Computed values

an optimally tuned hybrid (PBE-based, with a spin-orbit correction) predicts that orthorhombic AgCdAlTe₃ (C222₁, No. 20) has a calculated excess of the least direct gap over the band gap, by the optimally tuned hybrid of 0.00 eV.
an optimally tuned hybrid (PBE-based, with a spin-orbit correction) gives orthorhombic Ba₃Ti₂O₇ (Fmm2, No. 42) a calculated excess of the least direct gap over the band gap, by the optimally tuned hybrid of 0.12 eV.
an optimally tuned hybrid (PBE-based) gives monoclinic tetrachlorodiphosphine (P2₁/c, No. 14) a calculated excess of the least direct gap over the band gap, by the optimally tuned hybrid of 0.00 eV, a tuned share of exact exchange at short range of 42.3 % and a spread of the Wannier function that it's tuned on of 7.18 Å².
an optimally tuned hybrid (PBE-based, with a spin-orbit correction) gives OsSbTe (P21/c) a calculated excess of the least direct gap over the band gap, by the optimally tuned hybrid of 0.29 eV.
an optimally tuned hybrid (PBE-based, with a spin-orbit correction) predicts that SrBi2O6 (P-31m) has a calculated excess of the least direct gap over the band gap, by the optimally tuned hybrid of 0.15 eV.
an optimally tuned hybrid (PBE-based, with a spin-orbit correction) predicts that trigonal Pb₃Zr₂TiO₉ (P3m1, No. 156) has a calculated excess of the least direct gap over the band gap, by the optimally tuned hybrid of 0.00 eV.
an optimally tuned hybrid (PBE-based) gives calcite-type scandium orthoborate a calculated excess of the least direct gap over the band gap, by the optimally tuned hybrid of 0.00 eV, a tuned share of exact exchange at short range of 32.0 % and a spread of the Wannier function that it's tuned on of 0.92 Å².
an optimally tuned hybrid (PBE-based, with a spin-orbit correction) gives orthorhombic bismuth(III) fluoride (Pnma, No. 62) a calculated excess of the least direct gap over the band gap, by the optimally tuned hybrid of 0.13 eV.
an optimally tuned hybrid (PBE-based, with a spin-orbit correction) predicts that trigonal SrZrTeO₆ (P312, No. 149) has a calculated excess of the least direct gap over the band gap, by the optimally tuned hybrid of 0.07 eV.
an optimally tuned hybrid (PBE-based, with a spin-orbit correction) predicts that AgGaMo2O8 (C2/c) has a calculated excess of the least direct gap over the band gap, by the optimally tuned hybrid of 0.13 eV.
an optimally tuned hybrid (PBE-based, with a spin-orbit correction) gives triclinic K₂GeSe₃ (P1̄, No. 2) a calculated excess of the least direct gap over the band gap, by the optimally tuned hybrid of 0.12 eV.
an optimally tuned hybrid (PBE-based, with a spin-orbit correction) predicts that monoclinic Ba₂ZnSi₂O₇ (C2/c, No. 15) has a calculated excess of the least direct gap over the band gap, by the optimally tuned hybrid of 0.15 eV.